r2SCAN+rVV10 run on La3 O2 Sn1 (space group I4/mmm) finished: computed energy band gap = 0.0 eV
HSE06 run on La3 N1 O5 Th1 (space group P-3m1) finished: computed energy band gap = 3.9 eV
HSE06 run on Pd2P3S (space group P21) finished: computed energy band gap = 0.0 eV
HSE06+D3 run on Hf1 Se4 Sn1 (space group P-3m1) finished: computed energy band gap = 0.9 eV
G0W0 with spin-orbit coupling run on Be2 S1 Se2 Zn1 (space group Imm2) finished: computed energy band gap = 4.2 eV
r2SCAN run on CaAgWReO8 (space group P2/c) finished: computed energy band gap = 2.4 eV
HSE06 run on Au1 Li2 Ta1 Te4 (space group Pma2) finished: computed energy band gap = 1.8 eV
HSE06 run on I6 K3 Sm1 (space group P21/c) (remark: 4f levels left out) finished: computed energy band gap = 4.4 eV